Simulation summary

We ran PBEsol+DMFT on the (001) PdTeI surface (space group P4$_2$/mmc) (8.4 Å thick) and found that its largest long-lived d-shell local moment in the paramagnetic state is 0.054 μB, its largest equal-time local magnetic moment of any d shell is 0.807 μB and its quasiparticle mass enhancement factor m*/m$_b$ is 1.020.